Relaxed structures from a DFT study of As on Si's site next to Cl on C's site in SiC (P63mc)

They can include metastable forms and reference structures, such as a clean host or a free molecule. Learned potentials proposed many of the starting structures, and made any amorphous part.

A periodic cell (AsC199ClSi199, charge +2), relaxed in HSE06:
400
Lattice="15.3638 0 0 -7.6819 13.3055 0 0 0 20.1123" pbc="T T T"
C 6.145 -0.001 1.883
C 9.216 -0.001 1.882
C 1.546 2.663 1.872
C 4.612 2.662 1.878
C 7.679 2.662 1.882
C 10.74 2.664 1.869
C 13.823 2.659 1.898
C 0.006 5.33 1.872
C 3.074 5.323 1.882
C 6.145 5.323 1.882
C 9.215 5.324 1.881
C 12.28 5.33 1.87
C -1.538 7.986 1.881
C 1.538 7.986 1.878
C 4.61 7.983 1.882
C 7.681 7.983 1.884
C 10.752 7.984 1.884
C -3.073 10.644 1.884
C -0.001 10.645 1.883
C 3.072 10.642 1.882
C 6.145 10.641 1.881
C 9.218 10.642 1.884
C -4.608 13.303 1.881
C 4.604 13.292 1.869
C 7.683 13.293 1.87
Si 0.03 1.753 2.453
Si 3.086 1.77 2.501
Si 6.145 1.772 2.507
Si 9.206 1.771 2.503
Si 12.251 1.751 2.452
Si 1.542 4.439 2.5
Si 4.612 4.434 2.507
Si 7.678 4.436 2.508
Si 10.746 4.439 2.497
Si -1.54 4.472 2.453
Si -3.075 7.106 2.505
Si 0.003 7.11 2.501
Si 3.073 7.1 2.507
Si 6.145 7.096 2.511
Si 9.216 7.098 2.509
Si -4.608 9.758 2.509
Si -1.537 9.76 2.51
Si 1.534 9.758 2.507
Si 4.607 9.754 2.508
Si 7.682 9.755 2.509
Si -6.139 12.412 2.505
Si -3.071 12.417 2.51
Si -0.004 12.417 2.51
Si 3.064 12.41 2.503
Si 6.144 12.41 2.497
C 0.015 1.756 4.365
C 3.081 1.77 4.393
C 6.146 1.771 4.4
C 9.214 1.772 4.401
C 12.257 1.755 4.363
C 1.537 4.436 4.402
C 4.613 4.433 4.398
C 7.681 4.434 4.403
C 10.749 4.436 4.397
C -1.545 4.457 4.365
C -3.073 7.096 4.404
C 0.001 7.105 4.393
C 3.072 7.101 4.398
C 6.146 7.097 4.405
C 9.218 7.097 4.404
C -4.608 9.758 4.403
C -1.537 9.758 4.405
C 1.534 9.759 4.4
C 4.608 9.758 4.403
C 7.682 9.757 4.404
C -6.146 12.419 4.404
C -3.073 12.418 4.405
C -0.001 12.418 4.404
C 3.069 12.416 4.401
C 6.143 12.414 4.397
Si 13.818 2.656 4.575
Si 3.077 0 5.026
Si 6.145 0 5.025
Si 1.554 2.659 4.99
Si 4.617 2.663 5.026
Si 7.674 2.661 5.02
Si 10.732 2.67 5.004
Si 0.007 5.339 4.99
Si 3.09 5.333 5.018
Si 6.145 5.323 5.025
Si 9.207 5.327 5.021
Si 12.271 5.331 5.007
Si -4.612 7.988 5.021
Si -1.535 7.988 5.026
Si 1.542 7.99 5.026
Si 4.609 7.983 5.025
Si 7.68 7.982 5.025
Si -6.143 10.64 5.021
Si -3.071 10.646 5.026
Si -0.001 10.645 5.025
Si 3.068 10.638 5.02
Si 6.144 10.633 5.021
Si 1.531 13.303 5.023
Si 4.605 13.281 5.004
Si 7.679 13.284 5.007
C 9.217 0 6.912
C 1.623 2.581 6.852
Cl 13.806 2.649 6.863
C 4.639 2.66 6.911
C 7.675 2.655 6.908
C 10.72 2.655 6.905
C 3.114 5.346 6.889
C 6.158 5.323 6.912
C 9.215 5.325 6.913
C 12.272 5.343 6.908
C -0.026 5.437 6.852
C -4.609 7.995 6.91
C -1.54 7.993 6.915
C 1.551 8.01 6.911
C 4.616 7.994 6.912
C 7.685 7.986 6.913
C -6.135 10.639 6.91
C -3.071 10.646 6.913
C -0.002 10.647 6.912
C 3.064 10.642 6.908
C 6.146 10.641 6.913
C -4.603 13.298 6.915
C -1.536 13.303 6.912
C 4.586 13.279 6.905
C 7.69 13.279 6.908
Si 4.618 0.891 7.545
Si 7.675 0.884 7.544
Si 3.121 3.569 7.549
Si 6.152 3.55 7.544
Si 9.168 3.554 7.546
Si 1.578 6.241 7.549
Si 4.63 6.221 7.534
Si 7.678 6.214 7.545
Si 10.723 6.246 7.548
Si -3.071 8.881 7.546
Si 0.007 8.876 7.545
Si 3.077 8.875 7.544
Si 6.148 8.864 7.545
Si 9.218 8.87 7.545
Si -4.599 11.528 7.546
Si -1.536 11.532 7.544
Si 1.53 11.528 7.544
Si 4.589 11.486 7.546
Si 7.698 11.486 7.548
Si 13.819 0.562 7.648
Si 1.553 0.861 7.557
Si 10.735 0.876 7.56
Si 12.005 3.703 7.648
Si -1.551 6.237 7.557
As 0.689 3.946 7.809
C 1.536 0.888 9.444
C 4.613 0.886 9.437
C 7.682 0.888 9.435
C 10.753 0.886 9.443
C 13.823 0.864 9.449
C 3.095 3.537 9.447
C 6.152 3.55 9.436
C 9.214 3.549 9.435
C 12.269 3.556 9.449
C -1.536 6.208 9.444
C 1.537 6.234 9.447
C 4.613 6.212 9.428
C 7.683 6.211 9.435
C 10.752 6.214 9.436
C -3.073 8.872 9.436
C 0.001 8.874 9.437
C 3.077 8.875 9.436
C 6.148 8.871 9.435
C 9.219 8.871 9.435
C -4.608 11.531 9.436
C -1.536 11.532 9.435
C 1.536 11.531 9.435
C 4.607 11.528 9.435
C 7.684 11.528 9.436
C 0.01 3.554 9.536
Si 1.58 2.644 10.123
Si 4.626 2.656 10.072
Si 7.676 2.659 10.064
Si 10.725 2.65 10.086
Si 13.813 2.653 10.058
Si 3.077 5.325 10.057
Si 6.145 5.324 10.059
Si 9.212 5.327 10.064
Si -3.076 5.351 10.085
Si 0.007 5.369 10.123
Si -4.609 7.992 10.064
Si -1.534 7.996 10.064
Si 1.54 8.001 10.071
Si 4.61 7.982 10.059
Si 7.682 7.984 10.061
Si -6.138 10.64 10.064
Si -3.07 10.646 10.061
Si -0.002 10.646 10.061
Si 3.067 10.64 10.064
Si 6.146 10.637 10.064
Si -7.659 13.289 10.085
Si -4.598 13.301 10.064
Si -1.536 13.303 10.061
Si 1.525 13.299 10.065
Si 4.585 13.286 10.086
C 3.075 0 11.947
C 6.147 0 11.945
C 9.218 0 11.946
C 7.683 2.661 11.946
C 13.824 2.66 11.935
C 3.074 5.323 11.944
C 6.146 5.323 11.942
C 9.218 5.323 11.944
C -4.609 7.984 11.945
C -1.536 7.986 11.947
C 4.61 7.984 11.942
C 7.682 7.984 11.943
C -6.145 10.645 11.945
C -3.072 10.645 11.944
C 0.001 10.646 11.945
C 3.073 10.646 11.946
C 6.146 10.644 11.944
C 1.547 2.656 11.979
C 4.616 2.658 11.954
C 10.752 2.661 11.953
C -3.074 5.324 11.953
C 0 5.334 11.979
C 1.537 7.991 11.954
C -7.681 13.304 11.953
C 4.608 13.304 11.953
Si 0.001 1.771 12.584
Si 3.087 1.768 12.593
Si 6.149 1.772 12.581
Si 9.212 1.771 12.582
Si 12.288 1.772 12.582
Si -1.538 4.438 12.584
Si 1.546 4.441 12.59
Si 4.612 4.436 12.576
Si 7.68 4.436 12.575
Si 10.749 4.439 12.581
Si -3.072 7.104 12.581
Si 0.002 7.112 12.593
Si 3.074 7.099 12.576
Si 6.145 7.096 12.574
Si 9.217 7.098 12.575
Si -4.607 9.759 12.576
Si -1.536 9.761 12.577
Si 1.536 9.762 12.58
Si 4.608 9.755 12.575
Si 7.683 9.756 12.575
Si -6.139 12.415 12.581
Si -3.069 12.417 12.577
Si -0.002 12.418 12.577
Si 3.067 12.415 12.582
Si 6.146 12.412 12.581
C -0.002 1.775 14.468
C 3.077 1.772 14.475
C 6.148 1.773 14.468
C 9.218 1.774 14.467
C 12.291 1.774 14.466
C -1.537 4.433 14.468
C 1.538 4.437 14.473
C 4.61 4.435 14.465
C 7.682 4.435 14.464
C 10.754 4.436 14.466
C -3.072 7.097 14.467
C 0 7.101 14.475
C 3.073 7.097 14.465
C 6.146 7.097 14.463
C 9.219 7.097 14.463
C -4.608 9.758 14.464
C -1.536 9.759 14.465
C 1.536 9.76 14.468
C 4.609 9.758 14.464
C 7.682 9.758 14.463
C -6.144 12.419 14.467
C -3.072 12.418 14.465
C 0 12.419 14.465
C 3.072 12.419 14.467
C 6.145 12.418 14.466
Si 6.146 0 15.088
Si 9.217 -0.001 15.088
Si -1.537 2.661 15.09
Si 1.539 2.661 15.089
Si 4.613 2.662 15.09
Si 7.681 2.662 15.087
Si 10.753 2.662 15.087
Si -3.074 5.324 15.088
Si 0.001 5.325 15.089
Si 3.076 5.325 15.089
Si 6.146 5.323 15.085
Si 9.216 5.324 15.085
Si -4.61 7.985 15.086
Si -1.537 7.987 15.091
Si 1.539 7.987 15.09
Si 4.61 7.983 15.085
Si 7.681 7.983 15.085
Si -6.145 10.643 15.086
Si -3.072 10.645 15.087
Si 0 10.646 15.088
Si 3.073 10.644 15.087
Si 6.146 10.642 15.085
Si -7.682 13.304 15.088
Si -4.606 13.303 15.091
Si 4.609 13.304 15.087
C 0 -0.001 16.971
C 6.145 0 16.972
C 9.217 0 16.971
C 12.291 0 16.971
C -1.537 2.661 16.973
C 1.536 2.661 16.973
C 4.611 2.661 16.972
C 7.681 2.661 16.97
C 10.754 2.662 16.971
C -3.074 5.323 16.971
C 0 5.323 16.973
C 3.074 5.323 16.971
C 6.146 5.323 16.97
C 9.217 5.323 16.969
C -4.61 7.984 16.97
C -1.538 7.985 16.973
C 1.537 7.985 16.972
C 4.61 7.984 16.97
C 7.682 7.984 16.969
C -6.145 10.644 16.97
C -3.073 10.645 16.971
C -0.001 10.645 16.972
C 3.072 10.644 16.97
C 6.146 10.643 16.969
C -4.608 13.304 16.973
Si 1.538 0.886 17.596
Si 4.61 0.887 17.598
Si 7.681 0.887 17.598
Si 10.752 0.886 17.594
Si 13.827 0.886 17.595
Si 0 3.548 17.596
Si 3.075 3.55 17.595
Si 6.146 3.55 17.597
Si 9.215 3.55 17.594
Si 12.29 3.549 17.595
Si -1.537 6.212 17.596
Si 1.539 6.211 17.595
Si 4.61 6.21 17.598
Si 7.681 6.21 17.596
Si 10.752 6.211 17.594
Si -3.074 8.872 17.598
Si 0 8.872 17.598
Si 3.074 8.87 17.597
Si 6.146 8.869 17.596
Si 9.217 8.87 17.597
Si -4.609 11.53 17.598
Si -1.537 11.531 17.599
Si 1.536 11.531 17.598
Si 4.609 11.528 17.594
Si 7.682 11.528 17.594
C 1.537 0.886 19.487
C 4.609 0.887 19.489
C 7.681 0.887 19.49
C 10.753 0.886 19.486
C 13.827 0.886 19.49
C -0.001 3.548 19.491
C 3.075 3.55 19.486
C 6.146 3.55 19.488
C 12.289 3.549 19.49
C 9.214 3.551 19.485
C -1.537 6.211 19.487
C 1.539 6.211 19.486
C 4.61 6.21 19.489
C 7.68 6.21 19.488
C 10.75 6.212 19.485
C -3.075 8.871 19.49
C -0.001 8.871 19.489
C 3.074 8.87 19.488
C 6.146 8.869 19.488
C 9.217 8.87 19.49
C -4.61 11.53 19.49
C -1.537 11.531 19.49
C 1.536 11.531 19.49
C 4.609 11.527 19.485
C 7.682 11.527 19.485
Si 6.145 -0.001 20.108
Si 1.543 2.662 20.095
Si 4.611 2.661 20.104
Si 7.679 2.661 20.105
Si 10.746 2.662 20.092
Si 13.825 2.66 20.095
Si 0.004 5.328 20.095
Si 3.075 5.324 20.105
Si 6.145 5.323 20.107
Si 9.214 5.324 20.104
Si 12.285 5.328 20.093
Si -4.611 7.985 20.107
Si -1.538 7.987 20.105
Si 1.537 7.986 20.104
Si 4.61 7.983 20.107
Si 7.681 7.983 20.108
Si -6.145 10.642 20.107
Si -3.073 10.645 20.109
Si -0.002 10.645 20.108
Si 3.071 10.642 20.105
Si 6.145 10.64 20.104
Si -4.607 13.303 20.105
Si 1.533 13.304 20.105
Si 4.605 13.297 20.092
Si 7.684 13.298 20.093

A periodic cell (AsC199ClSi199, charge +1, net moment 1 μB), relaxed in HSE06:
400
Lattice="15.3638 0 0 -7.6819 13.3055 0 0 0 20.1123" pbc="T T T"
Si 6.145 0 -0.002
Si 9.218 0 -0.001
Si 7.682 2.662 -0.002
Si 7.682 7.983 -0.001
Si -3.074 10.644 -0.001
Si 0 10.645 -0.002
Si 3.074 10.644 -0.001
C 6.145 0 1.883
C 9.218 0 1.883
C 1.539 2.659 1.876
C 4.614 2.663 1.876
C 7.682 2.662 1.884
C 10.75 2.663 1.876
C 13.824 2.659 1.876
C 0 5.326 1.876
C 3.08 5.327 1.869
C 6.147 5.324 1.883
C 9.217 5.324 1.883
C 12.283 5.327 1.869
C -4.611 7.984 1.884
C -1.541 7.987 1.876
C 1.54 7.987 1.876
C 4.611 7.984 1.884
C 7.682 7.983 1.885
C -6.146 10.643 1.884
C -3.074 10.644 1.884
C 0 10.645 1.883
C 3.074 10.644 1.884
C 6.146 10.643 1.884
C -4.609 13.301 1.877
C 4.608 13.301 1.877
C 7.682 13.297 1.87
Si 0 1.762 2.489
Si 3.082 1.769 2.495
Si 6.147 1.774 2.509
Si 9.217 1.774 2.509
Si 12.281 1.769 2.495
Si -1.547 4.442 2.489
Si 1.547 4.442 2.489
Si 4.611 4.436 2.506
Si 7.682 4.436 2.511
Si 10.753 4.436 2.506
Si -3.074 7.098 2.506
Si 0 7.108 2.495
Si 3.074 7.097 2.506
Si 6.146 7.097 2.512
Si 9.218 7.097 2.512
Si -4.61 9.757 2.512
Si -1.537 9.759 2.509
Si 1.537 9.759 2.509
Si 4.609 9.757 2.512
Si 7.682 9.757 2.512
Si -6.146 12.417 2.507
Si -3.072 12.417 2.509
Si 0 12.419 2.51
Si 3.072 12.417 2.509
Si 6.145 12.417 2.507
C 0 1.743 4.37
C 3.091 1.763 4.376
C 6.148 1.774 4.402
C 9.215 1.774 4.402
C 12.272 1.763 4.376
C 4.614 4.435 4.401
C 7.682 4.436 4.404
C 10.75 4.435 4.401
C -1.562 4.45 4.37
C 1.562 4.451 4.37
C -3.075 7.1 4.402
C 0 7.119 4.375
C 3.075 7.1 4.403
C 6.145 7.097 4.406
C 9.218 7.097 4.406
C -4.609 9.757 4.405
C -1.538 9.761 4.401
C 1.537 9.761 4.401
C 4.609 9.757 4.405
C 7.682 9.757 4.406
C -6.144 12.415 4.404
C -3.071 12.416 4.402
C 0 12.42 4.402
C 3.07 12.416 4.402
C 6.143 12.415 4.404
Si 3.077 -0.001 5.014
Si 6.146 0 5.02
Si 9.217 0 5.02
Si 12.287 -0.001 5.014
Si 1.545 2.656 4.959
Si 4.612 2.659 5.013
Si 7.682 2.661 5.02
Si 10.751 2.659 5.013
Si 13.818 2.656 4.959
Si 0 5.336 4.96
Si 3.08 5.325 5.011
Si 6.147 5.322 5.022
Si 9.216 5.322 5.022
Si 12.284 5.325 5.011
Si -4.61 7.985 5.024
Si -1.536 7.988 5.015
Si 1.535 7.988 5.015
Si 4.609 7.985 5.024
Si 7.682 7.983 5.024
Si -6.145 10.642 5.023
Si -3.072 10.644 5.021
Si 0 10.647 5.019
Si 3.072 10.644 5.021
Si 6.144 10.642 5.023
Si 7.682 13.298 5.012
As 0 3.55 6.73
C 0 0.003 6.92
C 6.147 0 6.91
C 9.216 0 6.91
C 1.645 2.597 6.884
C 13.718 2.597 6.884
C 4.621 2.658 6.909
C 7.682 2.66 6.91
C 10.742 2.658 6.909
C -3.071 5.319 6.914
C 3.071 5.319 6.914
C 6.146 5.322 6.913
C 9.218 5.322 6.913
C 0 5.451 6.884
C -4.609 7.983 6.914
C -1.54 7.996 6.908
C 1.54 7.996 6.908
C 4.608 7.983 6.914
C 7.682 7.983 6.913
C -6.146 10.643 6.913
C -3.071 10.645 6.91
C 0 10.649 6.906
C 3.071 10.645 6.91
C 6.145 10.643 6.913
C -4.601 13.296 6.91
C 4.6 13.296 6.91
Si 1.553 0.858 7.54
Si 4.615 0.884 7.536
Si 7.682 0.886 7.538
Si 10.749 0.884 7.536
Si 13.81 0.858 7.54
Si 3.104 3.548 7.539
Si 6.153 3.549 7.535
Si 9.21 3.549 7.535
Si 12.259 3.548 7.539
Si -1.556 6.237 7.542
Si 1.555 6.237 7.542
Si 4.613 6.211 7.541
Si 7.682 6.211 7.54
Si 10.751 6.211 7.541
Si -3.075 8.878 7.541
Si 0 8.88 7.536
Si 3.075 8.878 7.541
Si 6.146 8.868 7.541
Si 9.218 8.868 7.541
Si -4.604 11.523 7.535
Si -1.535 11.532 7.538
Si 1.535 11.532 7.538
Si 4.604 11.523 7.535
Si 7.682 11.524 7.541
C 1.547 0.854 9.443
C 4.613 0.884 9.435
C 7.682 0.888 9.433
C 10.751 0.884 9.435
C 13.816 0.854 9.443
C 3.097 3.55 9.443
C 12.267 3.55 9.443
C 6.154 3.551 9.431
C 9.209 3.551 9.431
C -1.584 6.234 9.428
C 1.583 6.234 9.428
C 4.612 6.208 9.436
C 7.682 6.21 9.433
C 10.751 6.208 9.436
C -3.079 8.883 9.435
C 0 8.889 9.427
C 3.079 8.883 9.435
C 6.146 8.868 9.434
C 9.217 8.868 9.434
C -4.607 11.52 9.431
C -1.538 11.534 9.433
C 1.537 11.534 9.433
C 4.607 11.52 9.431
C 7.682 11.527 9.436
Cl 0 3.549 9.482
Si 4.651 2.652 10.066
Si 7.682 2.659 10.058
Si 10.712 2.652 10.066
Si 3.088 5.334 10.075
Si 6.15 5.326 10.058
Si 9.214 5.326 10.058
Si 12.276 5.334 10.075
Si -4.609 7.987 10.057
Si -1.538 8.018 10.074
Si 1.537 8.018 10.074
Si 4.609 7.987 10.058
Si 7.682 7.982 10.056
Si -3.07 10.644 10.058
Si 3.07 10.644 10.058
Si 6.144 10.636 10.058
Si 9.22 10.636 10.058
Si 0 10.654 10.056
Si -4.579 13.268 10.066
Si -1.53 13.301 10.058
Si 1.529 13.301 10.058
Si 4.578 13.268 10.066
Si 7.682 13.281 10.078
Si 1.797 2.503 10.176
Si 13.566 2.503 10.176
Si 0 5.868 10.264
C 6.147 0 11.944
C 9.216 0 11.944
C 4.616 2.659 11.949
C 7.682 2.661 11.943
C 10.747 2.659 11.949
C 6.146 5.322 11.943
C 9.217 5.322 11.943
C 4.611 7.983 11.942
C 7.682 7.982 11.941
C 10.752 7.983 11.942
C -6.145 10.642 11.942
C -3.074 10.648 11.944
C 0 10.646 11.944
C 3.073 10.648 11.944
C 6.145 10.642 11.942
C -4.603 13.3 11.949
C 4.603 13.3 11.949
C 1.555 2.647 11.978
C 13.809 2.647 11.978
C -3.075 5.324 11.951
C 0 5.321 12.008
C 3.074 5.324 11.951
C -1.551 7.999 11.96
C 1.551 7.999 11.96
C 7.682 13.299 11.952
Si 0 1.755 12.59
Si 3.106 1.754 12.61
Si 6.154 1.771 12.58
Si 9.21 1.771 12.58
Si 12.258 1.754 12.61
Si -1.548 4.441 12.592
Si 1.548 4.441 12.592
Si 4.616 4.437 12.58
Si 7.682 4.435 12.575
Si 10.747 4.437 12.58
Si -3.078 7.107 12.583
Si 0 7.133 12.588
Si 3.078 7.107 12.583
Si 6.147 7.097 12.573
Si 9.217 7.097 12.573
Si -4.607 9.756 12.574
Si -1.541 9.766 12.583
Si 1.54 9.766 12.583
Si 4.607 9.756 12.574
Si 7.682 9.754 12.573
Si -6.14 12.408 12.581
Si -3.065 12.413 12.58
Si 0 12.417 12.576
Si 3.065 12.413 12.58
Si 6.14 12.408 12.581
C 0 1.774 14.467
C 3.079 1.77 14.481
C 6.147 1.773 14.467
C 9.216 1.773 14.467
C 12.285 1.77 14.481
C -1.539 4.434 14.471
C 1.539 4.434 14.471
C 4.61 4.434 14.467
C 7.682 4.435 14.463
C 10.753 4.434 14.467
C -3.073 7.097 14.469
C 0 7.109 14.478
C 3.073 7.097 14.469
C 6.145 7.096 14.462
C 9.218 7.096 14.462
C -4.608 9.758 14.463
C -1.536 9.763 14.47
C 1.536 9.763 14.47
C 4.608 9.758 14.463
C 7.682 9.757 14.462
C -6.144 12.418 14.467
C -3.071 12.418 14.467
C 0 12.42 14.465
C 3.071 12.418 14.467
C 6.144 12.418 14.467
Si 6.147 -0.001 15.09
Si 9.216 -0.001 15.09
Si 1.538 2.662 15.095
Si 4.616 2.663 15.095
Si 7.682 2.662 15.089
Si 10.747 2.663 15.095
Si 13.825 2.662 15.095
Si 0 5.33 15.089
Si 3.077 5.325 15.092
Si 6.147 5.324 15.087
Si 9.216 5.324 15.087
Si 12.287 5.325 15.092
Si -4.611 7.984 15.088
Si -1.538 7.989 15.093
Si 1.537 7.989 15.093
Si 4.61 7.984 15.088
Si 7.682 7.983 15.086
Si -3.073 10.644 15.09
Si 0 10.647 15.092
Si 3.072 10.644 15.09
Si 6.145 10.641 15.087
Si 9.219 10.641 15.087
Si -4.606 13.299 15.096
Si 4.606 13.299 15.096
Si 7.682 13.301 15.091
C 0 -0.001 16.97
C 6.146 0 16.972
C 9.218 0 16.972
C -1.537 2.661 16.972
C 1.536 2.66 16.972
C 4.611 2.661 16.974
C 7.682 2.661 16.971
C 10.752 2.661 16.974
C -3.074 5.323 16.972
C 0 5.323 16.97
C 3.074 5.323 16.972
C 6.146 5.323 16.969
C 9.217 5.323 16.969
C -4.611 7.984 16.97
C -1.538 7.986 16.974
C 1.538 7.986 16.974
C 4.61 7.984 16.97
C 7.682 7.984 16.969
C -6.146 10.643 16.969
C -3.074 10.645 16.972
C 0 10.646 16.974
C 3.073 10.645 16.972
C 6.145 10.643 16.969
C -4.609 13.304 16.974
C 4.608 13.304 16.974
Si 1.537 0.885 17.6
Si 4.61 0.886 17.602
Si 7.682 0.887 17.601
Si 10.753 0.886 17.602
Si 13.827 0.885 17.6
Si 0 3.55 17.6
Si 3.074 3.549 17.6
Si 12.289 3.549 17.6
Si 6.147 3.55 17.601
Si 9.216 3.55 17.601
Si -1.537 6.211 17.599
Si 1.537 6.211 17.599
Si 4.612 6.211 17.598
Si 7.682 6.21 17.599
Si 10.752 6.211 17.598
Si -3.075 8.871 17.601
Si 0 8.872 17.601
Si 3.075 8.871 17.601
Si 6.146 8.87 17.6
Si 9.217 8.87 17.6
Si -4.61 11.529 17.601
Si -1.537 11.531 17.602
Si 1.537 11.531 17.602
Si 4.609 11.529 17.601
Si 7.682 11.528 17.598
C 1.536 0.886 19.487
C 4.609 0.887 19.49
C 7.682 0.888 19.491
C 10.754 0.887 19.49
C 13.827 0.886 19.487
C 0 3.548 19.487
C 3.074 3.549 19.487
C 12.29 3.549 19.487
C 6.147 3.55 19.489
C 9.216 3.55 19.489
C -1.538 6.21 19.486
C 1.537 6.21 19.486
C 4.613 6.212 19.486
C 7.682 6.21 19.489
C 10.751 6.212 19.486
C -3.076 8.871 19.489
C 0 8.871 19.49
C 3.075 8.871 19.489
C 6.146 8.87 19.49
C 9.217 8.87 19.49
C -4.61 11.529 19.489
C -1.537 11.532 19.491
C 1.537 11.532 19.491
C 4.61 11.529 19.489
C 7.682 11.528 19.486
Si -1.538 2.661 20.105
Si 1.537 2.661 20.105
Si 4.611 2.662 20.106
Si 10.752 2.662 20.106
Si 0 5.324 20.105
Si 3.077 5.325 20.102
Si 6.147 5.324 20.11
Si 9.217 5.324 20.11
Si 12.287 5.325 20.102
Si -4.611 7.984 20.11
Si -1.539 7.985 20.106
Si 1.539 7.985 20.106
Si 4.611 7.984 20.11
Si -6.146 10.643 20.11
Si 6.146 10.643 20.11
Si -4.609 13.303 20.106
Si 4.609 13.303 20.106
Si 7.682 13.3 20.102
